Calculated properties

With GFN1-xTB (tight binding), we obtain for trigonal SnSi₂Ge₃ (P3m1) a mean atomic volume of 24.6 Å3/atom.